DFT results

crystal	case	functional	remark	result
reaction AlH3(N(CH3)3)* → AlH3* + N(CH3)3* on Al-terminated θ-CuAl2(001) precovered with 0.5 iPr-amd per nm²	1.83 nm² cell, iPr-amd: N,N'-diisopropylacetamidinate	r²SCAN+rVV10//rev-vdW-DF2	the same calculation in rev-vdW-DF2 missed its lab check on clean surfaces' barriers; only an estimate, as no saddle converged	barrier height from the adsorbed reactant to the transition state 0.87 eV; transition-state energy relative to the gas-phase reactant -0.99 eV
splitting of surface-bound CHCHNH2 into surface-bound CHCHNH and one hydrogen adatom on the nickel/silicon-terminated (010) face of NiSi (b the shortest axis, c the longest)	-	RPBE//rev-vdW-DF2	-	barrier height from the adsorbed reactant to the transition state 0.56 eV
transfer of one hydrogen atom from CH3OH* to the surface, leaving CH2OH*, on Ru(10-15) initially covered with 1.8 EtCp groups/nm²	1.69 nm² cell	RPBE//rev-vdW-DF2	-	barrier height from the adsorbed reactant to the transition state 0.71 eV; Ea,rev (from separately adsorbed products) 1.00 eV
*BH3 → *BH2 + *H over Rh(100)	-	optB88-vdW//rev-vdW-DF2	the same calculation in rev-vdW-DF2 missed its lab check	barrier height from the adsorbed reactant to the transition state 0.06 eV; transition-state energy relative to the gas-phase reactant -2.49 eV
N2H4* → NH2NH* + H* on Mo(110) precovered with 1.7 C6H6/nm²	1.75 nm² cell	RPBE//rev-vdW-DF2	-	barrier height from the adsorbed reactant to the transition state 0.59 eV; Ea,rev (from separately adsorbed products) 1.71 eV
elementary step AlH(CH3)2* → AlH(CH3)* + CH3* on NiAl(110) (Al/Ni termination) precovered with 3.2 PF3 per nm²	0.94 nm² cell	r²SCAN+rVV10//rev-vdW-DF2	the same calculation in rev-vdW-DF2 missed its lab check on clean surfaces' barriers	barrier height from the adsorbed reactant to the transition state 0.35 eV; Ea,rev (from separately adsorbed products) 0.55 eV; transition-state energy relative to the gas-phase reactant -1.60 eV; ETS(covered) − ETS(clean), both relative to the gas phase 0.18 eV
SiH3Cl* → SiH2Cl* + H* on the Si-terminated tetragonal MoSi2(112) surface with 1.8 C6H6/nm² preadsorbed	1.65 nm² cell	rev-vdW-DF2	this method missed its lab check on clean surfaces' barriers; DFT didn't follow the whole path	barrier height from the adsorbed reactant to the transition state 0.35 eV; transition-state energy relative to the gas-phase reactant -0.08 eV
Ir(Me-amd)(CO)2* -> Ir(CH3NC(CH3)NCH2)(CO)2* + H* on Ir(111) with 15.5×10¹⁴ Zn cm⁻² preadsorbed	1.61 nm² cell, Me-amd: N,N'-dimethylacetamidinate	rev-vdW-DF2	this method missed its lab check on clean surfaces' barriers	barrier height from the adsorbed reactant to the transition state 1.61 eV; transition-state energy relative to the gas-phase reactant 0.31 eV; ETS(covered) − ETS(clean), both relative to the gas phase 3.22 eV
dissociation of adsorbed CH3CH(CH3)NCHCNC(CH3)CH3 into adsorbed CH3CH(CH2)NCHCNC(CH3)CH3 and H on the Co/Si-terminated CoSi2(110) surface	-	r²SCAN+rVV10//rev-vdW-DF2	the same calculation in rev-vdW-DF2 missed its lab check	barrier height from the adsorbed reactant to the transition state 0.83 eV
Si3H8* dissociation to SiH3SiH2* and SiH3* on the Si-terminated NiSi2(111) surface at a precoverage of 15.6 Ni nm⁻²	1.15 nm² cell	RPBE//rev-vdW-DF2	an adsorbate has partly split; it may split as it lands; the barrier may be far too high, as the path may not begin at the reactant's lowest pose; the saddle is mainly another motion than the bond's breaking	barrier height from the adsorbed reactant to the transition state 0.72 eV
reaction O2* → 2 O* on Si-terminated ZrSi2(021) (axes c < a < b)	-	optB88-vdW//rev-vdW-DF2	the same calculation in rev-vdW-DF2 missed its lab check; it probably has a faster way to split; the saddle is mainly another motion than the bond's breaking	barrier height from the adsorbed reactant to the transition state 0.07 eV; transition-state energy relative to the gas-phase reactant -2.92 eV
the reaction CH3NCH* → CH3NC* + H* on Al/Ru-terminated RuAl(110)	-	r²SCAN+rVV10//rev-vdW-DF2	the same calculation in rev-vdW-DF2 missed its lab check; the slab's lower magnetic state isn't used	barrier height from the adsorbed reactant to the transition state 0.68 eV
reaction Pt(Cp)* → Pt* + (Cp)* on Pt(111)	-	RPBE//rev-vdW-DF2	-	barrier height from the adsorbed reactant to the transition state 1.34 eV
the reaction Ti(CH3)2Cp2* → Ti(CH3)2(Cp)* + (Cp)* on Si-terminated C49-TiSi2(021) (axes a < c < b)	-	optB88-vdW//rev-vdW-DF2	the same calculation in rev-vdW-DF2 missed its lab check; the path may rise further; the barrier may be far too high, as the path may not begin at the reactant's lowest pose; only an estimate, as no saddle converged	barrier height from the adsorbed reactant to the transition state 1.41 eV; transition-state energy relative to the gas-phase reactant 0.10 eV
the reaction (MeCp)* → cyclo[C(CH2)CHCHCHCH]* + H* on Hf/N-terminated HfN(100)	-	r²SCAN+rVV10//rev-vdW-DF2	the same calculation in rev-vdW-DF2 missed its lab check	barrier height from the adsorbed reactant to the transition state 1.06 eV
the reaction NiN* → Ni* + N* on Al-terminated Ni2Al3(10-11)	-	rev-vdW-DF2	this method missed its lab check; the saddle has no imaginary mode on a rigid slab; the saddle is mainly another motion than the bond's breaking	barrier height from the adsorbed reactant to the transition state 0.00 eV
SiHI3_ads → SiI3_ads + H_ads on silicon-terminated Mo5Si3(110)	-	rev-vdW-DF2	this method missed its lab check; it probably has a faster way to split; DFT didn't follow the whole path	barrier height from the adsorbed reactant to the transition state 0.35 eV; transition-state energy relative to the gas-phase reactant -0.53 eV
WOF4* → WOF3* + F* on the Si-terminated tetragonal WSi2(112) surface with 4.8 CH3/nm² preadsorbed	1.24 nm² cell	r²SCAN+rVV10//rev-vdW-DF2	the same calculation in rev-vdW-DF2 missed its lab check on clean surfaces' barriers; the layer rearranges into a higher form than its reference, and a lower one may exist	barrier height from the adsorbed reactant to the transition state 1.38 eV; transition-state energy relative to the gas-phase reactant 0.98 eV
splitting of surface-bound SiH2Cl2 into surface-bound SiH2Cl and Cl on the Co/Si-terminated (100) face of CoSi already carrying 3.4 CH2CHCH2 adsorbates per square nanometer	1.17 nm² cell	rev-vdW-DF2	this method missed its lab check on clean surfaces' barriers; the layer rearranges into a higher form than its reference, and a lower one may exist; an adsorbed state may be short-lived; it may split as it lands; the saddle has no imaginary mode on a rigid slab	barrier height from the adsorbed reactant to the transition state 0.41 eV
reaction Al(CH3CH(CH2)CH3)2(N(CH3)2)* → Al(CH3CH(CH2)CH3)2* + N(CH3)2* on Al-terminated D023-ZrAl3(110)	-	rev-vdW-DF2	this method missed its lab check	barrier height from the adsorbed reactant to the transition state 0.50 eV; transition-state energy relative to the gas-phase reactant -1.54 eV